First-principles data

* monoclinic HfO2 in P21/c, Si on Hf's site next to Ta on Hf's site: r2SCAN (remark: some electrons of Si_Hf–Ta_Hf(-3) may be the host's own; some electrons of Si_Hf(-2) may be the host's own) binding energy for (Si$_\text{Hf}$-Ta$_\text{Hf}$) (q = -3) from Si$_\text{Hf}$ (q = -2) + Ta$_\text{Hf}$ (q = -1) (> 0 is attractive) -0.17 eV